Computed values

| compound | system | functional | remark | isotropic ⁷³Ge hyperfine constant [MHz] | anisotropic ⁷³Ge hyperfine coupling constant b (A∥ = a + 2b) [MHz] |
|---|---|---|---|---|---|
| alpha-Ge | Bi–S defect pair (Bi_Ge–S_Ge), at the measured lattice, charge 0, spin 1/2, about Cs symmetry, nucleus: Ge with 4 Ge at 2.45 Å, 6.15 Å from the atom with the most spin, mean of 2 alike | HSE06 hybrid DFT | this charge is never the stable one; sensitive to the k-mesh; the isotropic part lacks core polarization | -15.6 | -1.24 |
| alpha-quartz GeO₂ | Al–P defect pair (Al_Ge–P_Ge), charge +1, spin 1/2, about C1 symmetry, nucleus: Ge with 4 O at 1.73 to 1.75 Å, 3.99 Å from the atom with the most spin | r2SCAN on HSE06 geometries | HSE06, which gave the structure, may spread the hole too far; the isotropic part lacks core polarization | 5.55 | -0.09 |